DFT results

Q: What does DFT (PBEsol) give for trigonal Ca2Au2AsSb [P3m1]?
A: The cell volume per atom is 22.8 Å3/atom.

Q: What does r2SCAN+D3(BJ)-ATM give for the point defect Ir_Ga in hexagonal InGaO3 [P63/mmc] (1 of 6 replaced)?
A: The substitutional energy is 6.06 eV.

Task: estimate the HSE06 hybrid DFT result for monoclinic ZnIn2SeS3 [Cm].
Answer: ΔEf -0.74 eV/atom

Task: estimate the r2SCAN meta-GGA result for the point defect Fe_Si in hexagonal Nb5Si3 (1 of 12 replaced).
Answer: electronic density of states near the Fermi level (within about 0.4 eV) 0.666 states/eV per atom

Task: estimate the MS-PBEl result for the point defect In_Pd (site 1 of 2) in D022 TaPd3 [I4/mmm] (1 of 27 replaced) (remark: doubtful: it includes the strain energy of another functional's geometry).
Answer: substitutional energy 0.71 eV

Q: What does SevenNet-l3i5 (machine-learned potential) give for Rb2OsF6 [Fm-3m]?
A: The cell volume per atom is 18.7 Å3/atom.

Q: What does vdW-DF2 give for the point defect Au_Ni in tetragonal Ni-Al compound NiAl [I41/amd] (1 of 18 replaced)?
A: The electronic density of states near the Fermi level (within about 0.4 eV) is 0.258 states/eV per atom.

Q: What does r2SCAN meta-GGA give for a thin (0001)-oriented layer of Pd-Cu compound Pd3Cu (ca. 9 Å thick)?
A: The electronic density of states near the Fermi level (within about 0.2 eV) is 1.132 states/eV per atom.